Simulation summary

rhombohedral aluminum carbide (space group R-3m, no. 166); HSE06 with spin-orbit coupling where it matters, at 300 K; HSE06 electron DOS mass: 0.91 m_e